Calculated properties

compound, symmetry, method, result
BaSrOTe, Cmcm, r2SCAN+rVV10, average Bader charge of Ba 1.46 e; average Bader charge of Sr 1.49 e; average Bader charge of O -1.49 e; average Bader charge of Te -1.45 e
K2Zn(SeO3)2, R-3m, r²SCAN, average Bader charge of K 0.87 e; average Bader charge of Zn 1.40 e; average Bader charge of Se 1.98 e; average Bader charge of O -1.18 e
CsTl2LaF6, R3, r²SCAN, average Bader charge of Cs 0.91 e; average Bader charge of Tl 0.86 e; average Bader charge of La 2.32 e; average Bader charge of F -0.82 e
Fe7GaN2, Fm-3m, r²SCAN, average Bader charge of Fe 0.45 e; average Bader charge of Ga -0.07 e; average Bader charge of N -1.53 e
Ba2HgSb2, Cmc21, r2SCAN+rVV10, average Bader charge of Ba 1.30 e; average Bader charge of Hg -0.33 e; average Bader charge of Sb -1.14 e
Y10Mn13C18, I-43m, r²SCAN, average Bader charge of Y 1.86 e; average Bader charge of Mn 0.59 e; average Bader charge of C -1.45 e
Ca2Pt3Sb, R-3m, r²SCAN, average Bader charge of Ca 1.40 e; average Bader charge of Pt -0.99 e; average Bader charge of Sb 0.17 e
Y3Pd2Al7, R-3m, r²SCAN, average Bader charge of Y 1.51 e; average Bader charge of Pd -2.46 e; average Bader charge of Al 0.05 e
Sr2Cu5F14, C2/c, r2SCAN+U, average Bader charge of Sr 1.76 e; average Bader charge of Cu 1.43 e; average Bader charge of F -0.76 e
SrCu6Al, Immm, r²SCAN, average Bader charge of Sr 1.42 e; average Bader charge of Cu -0.48 e; average Bader charge of Al 1.46 e
Ce2I3Br2, C2/m, r2SCAN+U, average Bader charge of Ce 1.76 e; average Bader charge of I -0.69 e; average Bader charge of Br -0.73 e
MnPt5Sb, P4/mmm, r²SCAN, average Bader charge of Mn 1.15 e; average Bader charge of Pt -0.42 e; average Bader charge of Sb 0.94 e
ZrFe4B2, P42/mnm, r²SCAN, average Bader charge of Zr 1.66 e; average Bader charge of Fe 0.07 e; average Bader charge of B -0.97 e
HgBr, I4/mmm, r2SCAN+rVV10, average Bader charge of Hg 0.45 e; average Bader charge of Br -0.45 e
Sr2MnRh3Ge4, P-4m2, r²SCAN, average Bader charge of Sr 1.39 e; average Bader charge of Mn 0.55 e; average Bader charge of Rh -0.84 e; average Bader charge of Ge -0.20 e
C6H12BO4N2Br, P1, r2SCAN+rVV10, average Bader charge of C 0.67 e; average Bader charge of H 0.20 e; average Bader charge of B 2.42 e; average Bader charge of O -1.35 e; average Bader charge of N -1.36 e; average Bader charge of Br -0.74 e
Au4Sb, I4/m, r²SCAN, average Bader charge of Au -0.16 e; average Bader charge of Sb 0.65 e
Y4BCl5, C2/m, r2SCAN+rVV10, average Bader charge of Y 1.70 e; average Bader charge of B -2.62 e; average Bader charge of Cl -0.84 e
Ce2GeAt2, P-3m1, r2SCAN+rVV10, average Bader charge of Ce 1.57 e; average Bader charge of Ge -1.88 e; average Bader charge of At -0.64 e
La4BiTeS2, Imma, r2SCAN+rVV10, average Bader charge of La 1.53 e; average Bader charge of Bi -1.57 e; average Bader charge of Te -1.38 e; average Bader charge of S -1.58 e
La2MnPt3Si4, P-4m2, r²SCAN, average Bader charge of La 1.60 e; average Bader charge of Mn 0.55 e; average Bader charge of Pt -1.79 e; average Bader charge of Si 0.40 e
Sc4MgAgGa2, R-3m, r²SCAN, average Bader charge of Sc 1.37 e; average Bader charge of Mg 1.07 e; average Bader charge of Ag -1.62 e; average Bader charge of Ga -2.46 e
Sm5Ru2, C2/c, r²SCAN, average Bader charge of Sm 0.92 e; average Bader charge of Ru -2.31 e
Rb2TeSe4, C2/m, r2SCAN+rVV10, average Bader charge of Rb 0.80 e; average Bader charge of Te 0.33 e; average Bader charge of Se -0.48 e
RbLi2As, Pmmn, r2SCAN+rVV10, average Bader charge of Rb 0.70 e; average Bader charge of Li 0.85 e; average Bader charge of As -2.40 e
BaAu2InS4, I222, r2SCAN+rVV10, average Bader charge of Ba 1.52 e; average Bader charge of Au 0.20 e; average Bader charge of In 1.33 e; average Bader charge of S -0.81 e
RbAu2SbSe4, I222, r2SCAN+rVV10, average Bader charge of Rb 0.83 e; average Bader charge of Au -0.02 e; average Bader charge of Sb 1.17 e; average Bader charge of Se -0.49 e
Ba6Ge2O, P21/c, r²SCAN, average Bader charge of Ba 1.06 e; average Bader charge of Ge -2.18 e; average Bader charge of O -1.49 e
Pd8Sb2P, C2/m, r²SCAN, average Bader charge of Pd -0.15 e; average Bader charge of Sb 0.58 e; average Bader charge of P 0.08 e
KTl2SbI6, R3, r2SCAN+rVV10, average Bader charge of K 0.82 e; average Bader charge of Tl 0.62 e; average Bader charge of Sb 1.10 e; average Bader charge of I -0.53 e
Y6GeSi2Se3, C2/m, r²SCAN, average Bader charge of Y 1.76 e; average Bader charge of Ge -2.04 e; average Bader charge of Si -2.06 e; average Bader charge of Se -1.47 e
C16H12F16I2N2, P-1, r2SCAN+rVV10, average Bader charge of C 0.77 e; average Bader charge of H 0.04 e; average Bader charge of N -1.34 e; average Bader charge of I 0.22 e; average Bader charge of F -0.66 e